Computed values

| Formula | Space group | System | Method | Remark | Isotropic ⁷³Ge hyperfine constant [MHz] | Anisotropic ⁷³Ge hyperfine coupling constant b (A∥ = a + 2b) [MHz] |
|---|---|---|---|---|---|---|
| zinc-blende SiGe | F-43m, cubic | Co_Si, an ordered alloy, charge -1, spin 1, about Cs symmetry, nucleus: Ge with 1 Co at 2.36 Å and 3 Si at 2.39 to 2.40 Å, 2.36 Å from the atom with the most spin | PBEsol on HSE06 geometries | the isotropic part lacks core polarization | -15.0 | -2.15 |
| diamond-cubic germanium | Fd-3m, cubic | F_i–V_Ge complex, at the measured lattice, charge 0, spin 1/2, about Cs symmetry, nucleus: Ge with 4 Ge at 2.44 to 2.46 Å, 4.03 Å from the atom with the most spin, mean of 2 alike | r²SCAN on HSE06 geometries | sensitive to the k-mesh; the isotropic part lacks core polarization | -17.7 | -1.81 |
| alpha-quartz GeO2 | P3121 | Ti on Ge's site, charge +1, spin 1/2, about C1 symmetry, nucleus: Ge with 4 O at 1.71 to 1.85 Å, 1.85 Å from the atom with the most spin | PBEsol on HSE06 geometries | a lower, rearranged state exists; the isotropic part lacks core polarization | 9.38 | 0.25 |
| alpha-Al2O3 | R-3c | C on O's site next to Ge on Al's site, charge +1, spin 1, about C1 symmetry, nucleus: Ge with 1 C at 1.86 Å and 5 O at 1.86 to 2.03 Å, part of the defect, 1.86 Å from the atom with the most spin | r²SCAN on HSE06 geometries | the isotropic part lacks core polarization | 21.5 | 0.50 |
| monoclinic zirconia | - | Nb_Zr–Ge_Zr complex, charge -2, spin 1/2, about C1 symmetry, nucleus: Ge with 3 O at 1.95 to 2.02 Å, part of the defect, 3.09 Å from the atom with the most spin | DD-PBE0 on HSE06 geometries | the isotropic part lacks core polarization | 4.49 | -0.30 |